Simulation summary

Calculations on tetragonal Cd2Gd2In6Pt (space group P4/mmm, no. 123) with PBE+U yield a highest spin moment of any atom of 6.950 μB. Calculations on trigonal magnesium silicon nitride (MgSiN2) (space group P3m1, no. 156) (under 12 GPa pressure) with SCAN yield a lowest optical-branch frequency at the BZ center (negative for an imaginary mode) of 210.1 cm^-1. With DFT (r2SCAN), we obtain for tetragonal InLa2O6Ru (space group I4/m, no. 87) a volume of 13.2 Å^3/atom. Calculations on ZrTaSi2 (space group P4/mmm) with DFT (PBEsol) yield an average DOS within approximately ±0.2 eV of the Fermi level of 0.535 states/eV per atom, a mean Fermi velocity ⟨vF⟩ of 4.452 10⁵ m/s, an arithmetic mean of the Voigt and Reuss shear moduli of 59.10 GPa, a VRH Young's modulus of 156.0 GPa, an elastic stiffness constant C11 of 219.0 GPa and an elastic stiffness constant C12 of 170.3 GPa. Calculations on cubic C4VZr3 (space group Pm-3m, no. 221) (+2% (110) biaxial strain, out-of-plane dimension fixed) with WC yield an average DOS within approximately ±0.2 eV of the Fermi level of 0.373 states/eV per atom. With PBE+D3(BJ), we obtain for NbWS2Te2 (space group P3m1) (+3% uniaxial strain along [11-20], other dimensions held) a theoretical E_gap of 0.00 eV. With PBE+U, we obtain for orthorhombic B2HfMn3O8 (space group Pmc21, no. 26) a highest spin moment of any atom of 4.640 μB. Calculations on monoclinic C2N2Ti3V (space group Cm, no. 8) with GFN1-xTB (tight binding) yield a volume of 8.9 Å^3/atom.